r²SCAN predicts that a Ga atom (bonded to 5 O; 2.76 Å from the defect) at interstitial H (charge -1; as a hydroxyl; nearest metals Ga at 2.4 Å, Ga at 2.5 Å, Ga at 2.8 Å, Ga at 3.0 Å and Ga at 3.0 Å) in amorphous Ga2O3 (remark: such values missed their lab check; a learned potential made the glass; metals trap two of the electrons; includes a lasting rearrangement of the glass) has a ⁷¹Ga NMR quadrupolar coupling parameter C_Q of -6.8 MHz and an asymmetry parameter η of the electric field gradient tensor of 0.71.
r²SCAN gives a silicon-on-hafnium antisite next to nitrogen incorporated on the oxygen sublattice in zircon-type hafnium silicate (net charge +1 e) (remark: such values missed their lab check) an initial-state O 1s core-level shift ΔE$_B$ with respect to the perfect crystal for the atom at 2.9 Å from the defect centre of 0.20 eV, an initial-state O 1s core-level shift ΔE$_B$ with respect to the perfect crystal for the atom at 3.1 Å from the defect centre of 0.96 eV and an initial-state chemical shift of the O 1s binding energy with respect to the defect-free host, averaged over 2 atoms located 3.3 Å from the center of the defect of 0.08 eV.